| formula | symmetry | case | method | surface energy σ [J m⁻²] |
|---|---|---|---|---|
| TaRuGe | P-6m2 | (11-20) surface, 8.5 Å film | r2SCAN | 2.4 |
| (112̄0) rhombohedral AlCoLa₂O₆ surface | R3̄, no. 148 | 8.0 Å thin film | PBEsol | 1.5 |